compound & space group & case & functional & remark & surface formation energy [J m-2] & experiment \\
\hline
(110)-oriented tetragonal Pb2SSe surface & P4/mmm & 12.0 Å film & MS2 & doubtful: it includes the strain energy of another functional's geometry & 0.22 & - \\
(110)-oriented orthorhombic HfGeTe4 surface & Cmc21 & 11.5 Å film & PBE & doubtful: it includes the strain energy of another functional's geometry & 0.51 & - \\
rock-salt LaSb & Fm-3m & (001) surface, 6.5 Å film & PBE & - & 0.48 & - \\
(110)-oriented tetragonal NbMoCr2N2 surface & P4mm & 6.4 Å film & PBE & doubtful & 1.97 & - \\
PbSO3 & P21/m & (010) surface, 8.0 Å film & PET-OMat-S (machine-learned potential) & - & 0.37 & - \\
(100)-oriented monoclinic PdPb2Sn2 surface & P2/c & 18.1 Å film & PBEsol & doubtful: it includes the strain energy of another functional's geometry & 0.34 & - \\
(11-20)-oriented B4 MgSe surface & - & 10.6 Å film & PET-OMat-S+D3(BJ) (machine-learned potential) & - & 0.61 & - \\
(010)-oriented orthorhombic PbF2 surface & - & 5.8 Å film & LDA & doubtful: it includes the strain energy of another functional's geometry & 0.47 & - \\
(11-20)-oriented trigonal YScO3 surface & P3m1 & 5.3 Å film & PBEsol & doubtful: it includes the strain energy of another functional's geometry & 1.48 & - \\
(001)-oriented monoclinic Ga2Al2SiO8 surface & C2/m & 7.4 Å film & MACE-MPA-0 (machine-learned potential) & - & 1.24 & - \\
(11-20)-oriented rhombohedral GaAlNP surface & R3m & 10.3 Å film & PBE & doubtful: it includes the strain energy of another functional's geometry & 0.08 & - \\
(100)-oriented monoclinic Mg5Se2Te3 surface & C2/m & 13.7 Å film & PBEsol & doubtful: it includes the strain energy of another functional's geometry & 0.52 & - \\
(100)-oriented orthorhombic W2CoB2 surface & Immm & 6.3 Å film & MACE-MPA-0 (machine-learned potential) & - & 3.94 & - \\
(11-20)-oriented hexagonal AgCuAl2 surface & P-6m2 & 7.1 Å film & PBEsol & - & 1.02 & - \\
α-V2O5 & Pmmn & (010) surface, 11.5 Å film & LDA & doubtful: it includes the strain energy of another functional's geometry & 0.97 & - \\
(001)-oriented SOD-MgO surface & - & 3.8 Å film & r²SCAN & doubtful: it includes the strain energy of another functional's geometry & 2.51 & MgO (rock-salt, Fm-3m): surface energy 1.2 J/m² ((001) face) \\